- YSn2N3 (I4/mmm): DFT (r2SCAN) V/N 14 Å3/atom
- NbO (Pm-3m), [111] axis strained by +1%, remaining dimensions unchanged: hybrid DFT (HSE06) lowest zone-center optical phonon frequency (negative if imaginary) 133.9 cm⁻¹
- WNiCu2 (P4mm): DFT (PBEsol) E_f 0.1 eV/atom
- PtAu (R-3m): hybrid DFT (HSE06) V/N 16 Å3/atom
- anti-CdI2-type Ti2O: DFT (r2SCAN) B0 198 GPa
- Zr4IrCu (Cmmm): MACE-MPA-0 (machine-learned potential) V/N 19 Å3/atom
- CdZn2Se3 (P3m1), pressurized to 1.5 GPa: r²SCAN+rVV10 V/N 24 Å3/atom
- Pd5SnSi (P4/mmm): DFT (r2SCAN) V/N 16 Å3/atom
- InAl4Sb5 (I-4), on the lattice of GaAl4Sb5: HSEsol theoretical smallest direct gap 2.072 eV
- Cs3CuF6 (P-1), pressurized to 2 GPa: HISS theoretical band gap 4.9 eV
- Ba4PTe2I (I4/mmm): PET-OMAD-S (machine-learned potential) c44 8.96 GPa, ν_VRH 0.270, aggregate compressional wave velocity VP 3.100 km s⁻¹, polycrystalline transverse sound velocity 1.740 km s⁻¹, Debye temperature from elastic constants 167.8 K
- AlZn3 (R-3m), +1.5% biaxial strain in the (0001) plane: DFT (r2SCAN) lowest zone-center optical phonon frequency (negative if imaginary) 100.7 cm⁻¹